Simulation summary

With DFT-PBEsol, we obtain for Ca2CdTe3 in Immm (remark: without LO-TO splitting) a highest phonon wavenumber at q = 0 (without LO–TO splitting) of 183 cm^-1.